Calculated properties

Within DFT-r2SCAN, HfPdP (P-62m) is found to have a volume of 15.7 Å³/atom. Within DFT-r2SCAN, ScCu2Zn (P6_3/mmc) is found to have a volume of 15.1 Å³/atom. RuSbAs (P2/m) was studied in DFT-r2SCAN, where its volume equals 19.3 Å³/atom. Within DFT-r2SCAN, LiHfPdIn (F-43m) is found to have a volume of 16.9 Å³/atom. Ba3Sn8Bi (P3m1) was studied in DFT-r2SCAN, where its volume equals 32.9 Å³/atom. Within DFT-r2SCAN, Zr4Co2N (Fd-3m) is found to have a volume of 16.1 Å³/atom. Within r2SCAN+rVV10, Sn3Te2Se (Immm) is found to have a volume of 30.1 Å³/atom. Within DFT-r2SCAN, Cr5B6 (Cmmm) is found to have a volume of 8.1 Å³/atom.